| Crystal | Symmetry | Theory | Calculated widest gap near the Fermi level [eV] | Calculated gap between filled and empty levels [eV] |
|---|---|---|---|---|
| CsAuTe2Se | No. 15 | HISS | 1.711 | 1.711 |